Formula  Space group  System  Functional  Remark  Result
CoPd(10$\bar{1}$1)  R$\bar{3}$m  9.1 Å thick film  GGA-PBEsol  -  work function 4.95 eV
La2AlSi  Amm2  (010) surface, 9.0 Å film  r²SCAN  -  mean distance to the nearest neighbour 2.828 Å; distance between the film's outermost nuclei 6.947 Å; shortest distance between two atoms 2.512 Å
lithium nitrate  No. 15  substitutional Cl impurity at the O site, 1 of 18 replaced  GGA-PBEsol  doubtful: it relaxed to a cell whose proportions differ from the given one's by over 8%  substitution energy 2.51 eV
Zr$_{2}$Sn(100)  Pnma  5.9 Å thick film  r²SCAN+SOC  -  surface energy 1.55 J/m²